Q: What does hybrid DFT (HSE06) give for CoNiCu(110) in P4mm (3.5 Å slab) (remark: doubtful: it includes the strain energy of another functional's geometry)?
A: The surface energy γ is 1.57 J/m².

Q: What does DFT (r2SCAN) give for the (110) surface of BeZnSe2 in Pmn21 (10.2 Å film)?
A: The electron affinity χ is 3.56 eV.

Task: estimate the DFT (r2SCAN) result for Ge5S2Se2Te(11-20) in R3m (3.9 Å slab).
Answer: surface energy γ 0.18 J/m²

Task: estimate the PBEsol+D3(BJ) result for KHSe3(100) in P-1 (12.6 Å slab) (remark: doubtful: it includes the strain energy of another functional's geometry).
Answer: surface energy γ 0.42 J/m²

Q: What does HISS give for a two-dimensional crystal of bismuth thiobromide in P21/m (5-layer slab)?
A: The IP is 7.22 eV.

Q: What does hybrid DFT (HSE06) give for Pt substituting for Pd (site 2 of 2) in Pd2Al in Pnma (1 in 16)?
A: The DOS within ~0.4 eV of EF is 0.286 states/eV per atom.

Task: estimate the DFT (LDA) result for substitutional Fe on the Ge site in scheelite-type zirconium orthogermanate (1/8 substitution).
Answer: net magnetic moment of the simulation cell (spin only) 4 μ_B and largest single-site spin moment (m_max) 3.190 μ_B

Q: What does HISS give for Y2Ni2Cu3 in C2/m?
A: The DOS within ~0.2 eV of EF is 0.390 states/eV per atom.

Task: estimate the DFT-PBEsol result for ordered MoGe0.5Si1.5(110) in P4mm (9.1 Å slab).
Answer: DOS within ~0.2 eV of EF 0.473 states/eV per atom

Task: estimate the DFT-PBEsol result for substitutional N on the O site (site 4 of 4) in YScTa2O8 in C2 (1/16 substitution).
Answer: net magnetic moment of the simulation cell (spin only) 1 μ_B and largest single-site spin moment (m_max) 0.466 μ_B

Task: estimate the DFT (LDA) result for Mg2HfO4 in C2/m (remark: doubtful: it includes the strain energy of another functional's geometry).
Answer: formation enthalpy -3.36 eV per atom

Task: estimate the DFT (r2SCAN) result for HP-clinoenstatite magnesium metasilicate.
Answer: cell length a 9.390 Å, b 8.818 Å and lattice parameter c 4.994 Å